DFT results

[r2SCAN+rVV10] a shorted capacitor of wurtzite Al0.67Sc0.33N (0001) between Pt(111) electrodes, 8 cation planes thick, ordered alloy with zigzag chains of the rarer cation, at -1% biaxial strain, fcc Pt strained to fit the film, abrupt single-domain model, at the interface that the polarization points away from (remark: not checked against measurements): number of contacts from film N to electrode Pt, normalized by interface area = 11.1 per nm², minimum distance between N in the film and Pt in the electrode = 2.08 Å, average N(film)–Pt(electrode) contact distance = 2.11 Å, number of contacts from film Sc to electrode Pt, normalized by interface area = 14.8 per nm², minimum distance between Sc in the film and Pt in the electrode = 2.65 Å, average Sc(film)–Pt(electrode) contact distance = 3.28 Å